Ca2Fe2O5 in Pbam was studied in r2SCAN + SOC, where its MAE density equals 0.35 MJ/m³ and its magnetocrystalline anisotropy energy equals 0.12 meV per magnetic atom.
tetragonal Zr5Mn4Pt in P4/mmm, tetragonal was studied in r2SCAN + SOC, where its MAE density equals 0.50 MJ/m³ and its magnetocrystalline anisotropy energy equals 0.15 meV per magnetic atom.